G0W0@ωB97X-D3(BJ)//ωB97X-D3(BJ) gives gaseous BH2(OtBu) (name: (tert-butoxy)borane) (remark: not checked against measurements) an electron binding energy of occupied level 14, numbered downward from the highest with degenerate levels taken together of 22.8 eV, an electron binding energy of occupied level 15, numbered downward from the highest with degenerate levels taken together of 25.5 eV and an electron binding energy of occupied level 16, numbered downward from the highest with degenerate levels taken together of 31.6 eV.
G0W0@ωB97X-D3(BJ)//ωB97X-D3(BJ) gives gaseous SiCl2(NHMe2) (name: dichloro(dimethylamine)silicon) (remark: not checked against measurements) an electron binding energy of occupied level 14, numbered downward from the highest with degenerate levels taken together of 22.6 eV, an electron binding energy of occupied level 15, numbered downward from the highest with degenerate levels taken together of 24.0 eV, an electron binding energy of occupied level 16, numbered downward from the highest with degenerate levels taken together of 24.2 eV, an electron binding energy of occupied level 17, numbered downward from the highest with degenerate levels taken together of 24.6 eV and an electron binding energy of occupied level 18, numbered downward from the highest with degenerate levels taken together of 30.3 eV.
G0W0@ωB97X-D3(BJ)//ωB97X-D3(BJ) gives gaseous GaH3(OMe2) (name: (dimethyl ether)trihydridogallium) (remark: not checked against measurements) an electron binding energy of occupied level 14, numbered downward from the highest with degenerate levels taken together of 33.3 eV.
G0W0@ωB97X-D3(BJ)//ωB97X-D3(BJ) predicts that gaseous Mg(NEtMe)(OH) (name: (ethylmethylamido)(hydroxo)magnesium) (remark: not checked against measurements) has an electron binding energy of occupied level 14, numbered downward from the highest with degenerate levels taken together of 24.1 eV, an electron binding energy of occupied level 15, numbered downward from the highest with degenerate levels taken together of 26.8 eV and an electron binding energy of occupied level 16, numbered downward from the highest with degenerate levels taken together of 29.1 eV.
G0W0@ωB97X-D3(BJ)//ωB97X-D3(BJ) predicts that gaseous BMe2(StBu) (name: (tert-butanethiolato)dimethylborane) (remark: not checked against measurements) has an electron binding energy of occupied level 14, numbered downward from the highest with degenerate levels taken together of 21.9 eV, an electron binding energy of occupied level 15, numbered downward from the highest with degenerate levels taken together of 22.2 eV, an electron binding energy of occupied level 16, numbered downward from the highest with degenerate levels taken together of 22.5 eV, an electron binding energy of occupied level 17, numbered downward from the highest with degenerate levels taken together of 23.0 eV and an electron binding energy of occupied level 18, numbered downward from the highest with degenerate levels taken together of 25.9 eV.
G0W0@ωB97X-D3(BJ)//ωB97X-D3(BJ) predicts that gaseous AlCl2(NMe2) (name: dichloro(dimethylamido)aluminium) (remark: not checked against measurements) has an electron binding energy of occupied level 14, numbered downward from the highest with degenerate levels taken together of 20.7 eV, an electron binding energy of occupied level 15, numbered downward from the highest with degenerate levels taken together of 23.2 eV, an electron binding energy of occupied level 16, numbered downward from the highest with degenerate levels taken together of 25.1 eV and an electron binding energy of occupied level 17, numbered downward from the highest with degenerate levels taken together of 27.9 eV.
G0W0@ωB97X-D3(BJ)//ωB97X-D3(BJ) gives gaseous AlCl3(py) (name: trichloro(pyridine)aluminium) (remark: not checked against measurements) an electron binding energy of occupied level 14, numbered downward from the highest with degenerate levels taken together of 17.7 eV, an electron binding energy of occupied level 15, numbered downward from the highest with degenerate levels taken together of 19.4 eV, an electron binding energy of occupied level 16, numbered downward from the highest with degenerate levels taken together of 22.1 eV, an electron binding energy of occupied level 17, numbered downward from the highest with degenerate levels taken together of 24.0 eV, an electron binding energy of occupied level 18, numbered downward from the highest with degenerate levels taken together of 24.5 eV and an electron binding energy of occupied level 19, numbered downward from the highest with degenerate levels taken together of 25.8 eV.
G0W0@ωB97X-D3(BJ)//ωB97X-D3(BJ) gives gaseous InMe2(iPr) (name: isopropyldimethylindium) (remark: not checked against measurements) an electron binding energy of occupied level 14, numbered downward from the highest with degenerate levels taken together of 24.5 eV.
G0W0@ωB97X-D3(BJ)//ωB97X-D3(BJ) gives gaseous GaMe2(NHtBu) (name: (tert-butylamido)dimethylgallium) (remark: not checked against measurements) an electron binding energy of occupied level 14, numbered downward from the highest with degenerate levels taken together of 18.2 eV, an electron binding energy of occupied level 15, numbered downward from the highest with degenerate levels taken together of 21.7 eV, an electron binding energy of occupied level 16, numbered downward from the highest with degenerate levels taken together of 22.2 eV, an electron binding energy of occupied level 17, numbered downward from the highest with degenerate levels taken together of 23.6 eV, an electron binding energy of occupied level 18, numbered downward from the highest with degenerate levels taken together of 25.2 eV and an electron binding energy of occupied level 19, numbered downward from the highest with degenerate levels taken together of 25.3 eV.
G0W0@ωB97X-D3(BJ)//ωB97X-D3(BJ) predicts that gaseous InCl2(dmae) (name: dichloro(2-dimethylaminoethoxo)indium) (remark: not checked against measurements) has an electron binding energy of occupied level 14, numbered downward from the highest with degenerate levels taken together of 15.4 eV, an electron binding energy of occupied level 15, numbered downward from the highest with degenerate levels taken together of 15.9 eV, an electron binding energy of occupied level 16, numbered downward from the highest with degenerate levels taken together of 16.9 eV, an electron binding energy of occupied level 17, numbered downward from the highest with degenerate levels taken together of 17.7 eV, an electron binding energy of occupied level 18, numbered downward from the highest with degenerate levels taken together of 20.0 eV and an electron binding energy of occupied level 19, numbered downward from the highest with degenerate levels taken together of 21.9 eV.